First-principles data

- bare Cu(111), ordered monolayer of the phosphonic acid C11H23O3P (R-PO(OH)2 → RPO3H* + ½ H2, R = undec-10-enyl), 5.21 molecules per nm², 2 per cell: optB88-vdW on rev-vdW-DF2 geometries (remark: this kind of calculation missed its lab check; such changes were mostly too negative; noisy by about 0.05 eV) work-function modification Δϕ due to the coating -0.66 eV